Computed values

| Crystal | System | Theory | Remark | Result |
|---|---|---|---|---|
| the aqueous cleavage of the Si-H bond of Si(SiH3)2(OH)-H (a cluster model of silicon) by HF with H3O⁺ | 3 further explicit waters, etchant at 1 mol/L, its parts already together, associative path | PBE0-D3(BJ)/SMD//B3LYP-D4 | this method missed its lab check | reactant-complex free energy at 25 °C, referenced to the free reactants 23.0 kJ mol⁻¹; ΔG_TS1 vs. isolated reactants (Si–F bond making plus 2 H transfers, T = 25 °C) 47.0 kJ mol⁻¹; free energy ΔG of the reaction intermediate referenced to infinitely separated reactants (adduct, 25 °C) 25.9 kJ mol⁻¹; ΔG(TS2) vs. separated reactants (Si-H breaks, 2 H transfers, 25 °C) 64.4 kJ mol⁻¹; ΔG(separated reactants → product complex) at 25 °C -57.7 kJ mol⁻¹ |
| the aqueous cleavage of the Si-N bond of Si(NHSiH3)(NH2)2-NH2 (a cluster model of silicon nitride) by HF with H3PO4 | 3 further explicit waters, etchant at 1 mol/L, its parts already together, associative path | ωB97M-V/SMD//B3LYP-D4 | this method missed its lab check | reactant-complex free energy at 25 °C, referenced to the free reactants -14.4 kJ mol⁻¹; G(TS1) − G(separated reactants) for Si–O formation at 25 °C 0.5 kJ mol⁻¹; G(first intermediate, adduct) − G(separated reactants) at 25 °C -77.5 kJ mol⁻¹; ΔG_TS2 (Si-F bond forming + H transfer, T = 25 °C, relative to the free reactants) -6.6 kJ mol⁻¹; relative free energy at 25 °C of the adduct formed as the second intermediate, with the sum of the isolated reactants set to zero -80.5 kJ mol⁻¹; Gibbs free energy of the third intermediate (adduct) relative to the separated reactants at 25 °C -106.6 kJ mol⁻¹ |
| the aqueous cleavage of the Si-Si bond of SiF3-SiF3 (a cluster model of silicon) by OH⁻ | 3 further explicit waters, etchant at 1 mol/L, associative path | r2SCAN-D4/SMD//B3LYP-D4 | this method missed its lab check | reactant-complex free energy at 25 °C, referenced to the free reactants 33.4 kJ mol⁻¹; ΔG_TS1 referenced to the separate reactants (Si–O bond making and H transfer, T = 25 °C) 36.6 kJ mol⁻¹; G(first intermediate, adduct) − G(separated reactants) at 25 °C -110.6 kJ mol⁻¹; ΔG‡ of TS2 (Si–Si scission, 25 °C) measured from the separated reactants -61.6 kJ mol⁻¹; ΔG of the second intermediate vs. separated reactants (bond broken, new group bound to the center, 25 °C) -76.7 kJ mol⁻¹; ΔG(INT3) vs. separated reactants (bond broken, new group on the center, 25 °C) -75.1 kJ mol⁻¹ |
| Si-H bond oxidation by ClO⁻ in water (Si cluster model Si(SiH3)2F-H) | 3 extra explicit H2O, [etchant] = 1 M, multistep oxidation pathway | r2SCAN-D4/SMD//B3LYP-D4 | this method missed its lab check | reactant-complex free energy at 25 °C, referenced to the free reactants 22.3 kJ mol⁻¹; free energy ΔG of the reaction intermediate referenced to infinitely separated reactants (adduct, 25 °C) -2.8 kJ mol⁻¹; ΔG of TS2 relative to the separated reactants (H–O formation, Si–H and O–Cl cleavage, 25 °C) 11.4 kJ mol⁻¹; ΔG(separated reactants → product complex) at 25 °C -393.4 kJ mol⁻¹ |
| cleavage of the Si–N bond by H3PO4 in water for the Si(OH)3-N(CH3)SiH3 cluster model of SiCN | microsolvated by 3 extra waters, 1 mol/L etchant, associative route | r2SCAN-D4/SMD//B3LYP-D4 | this method missed its lab check | reactant-complex free energy at 25 °C, referenced to the free reactants 0.7 kJ mol⁻¹; G(TS1) − G(separated reactants) for Si–O formation at 25 °C 26.7 kJ mol⁻¹; free energy ΔG of the reaction intermediate referenced to infinitely separated reactants (adduct, 25 °C) -4.0 kJ mol⁻¹; ΔG(separated reactants → product complex) at 25 °C -62.8 kJ mol⁻¹ |